First-principles data

Calculations on In$_3$Au$_2$Sb$_2$ (Fmm2, no. 42) with r2SCAN yield a density of states within about 0.2 eV of the Fermi level of 0.409 states/eV per atom.